Al2WO6 (P-31m, trigonal), temperature: 1600 / PET-MAD, by classical dynamics / linear thermal expansivity α averaged over 300–1600 K in MD with a foundation potential: 9.2 ppm/K
Y4Sc5Zr2Rh9B16 (P6/mmm), temperature: 1600 / PET-MAD, by classical dynamics / linear thermal expansivity α averaged over 300–1600 K in MD with a foundation potential: 9.4 ppm/K